MoN in Pnma, Mg migration by the vacancy mechanism, on Mo's site, paired with a vacancy of Mo, axes b < c < a by RPBE on r²SCAN geometries (remark: not checked against measurements; the perfect host can distort, which makes this less sure; a structure wasn't relaxed in its final electronic state; activation energies built on it missed their lab check) → Em along [010] 2.87 eV, upper bound on Em for in-plane migration in (100) 2.95 eV, upper bound on the barrier to 3D long-range migration, Em 3.40 eV, highest saddle-point energy for solute jumps, relative to the most stable solute–vacancy pair 1.48 eV
OsAl in Pm-3m, vacancy-assisted cobalt migration, substituting for Os, as a complex with a vacant Os site by DFT-r2SCAN (remark: not checked against measurements; an upper bound; activation energies built on it missed their lab check) → migration barrier in all three dimensions 2.76 eV, highest saddle-point energy for solute jumps, relative to the most stable solute–vacancy pair 2.59 eV
TiAl3 in I4/mmm, vacancy-assisted rhenium migration, starting from an Re_Al–V_Al pair, whose minimum-energy arrangement puts Re on the Ti sublattice by RPBE on r²SCAN geometries (remark: not checked against measurements; activation energies built on it missed their lab check) → activation energy for migration within the (001) plane 1.55 eV, upper bound on the barrier to 3D long-range migration, Em 2.00 eV, highest saddle-point energy for solute jumps, relative to the most stable solute–vacancy pair 1.55 eV
ZrB2 in P6/mmm, interstitial osmium diffusion by optB86b-vdW on r²SCAN geometries (remark: not checked against measurements) → activation energy for migration within the (001) plane 3.20 eV, upper bound on the barrier to 3D long-range migration, Em 3.67 eV, energy cost of the true interstitial over the most stable form, where it replaces a host atom on its site 2.73 eV, direct interstitial hopping barrier (no intermediate substitutional configuration) 0.57 eV